First-principles data

## Pd<sub>2</sub>Ti [I4/mmm], neutral point defect V<sub>Pd</sub>
r2SCAN with the RPA's correction results
energy of a vacancy of Pd with the RPA's correction: 1.94 eV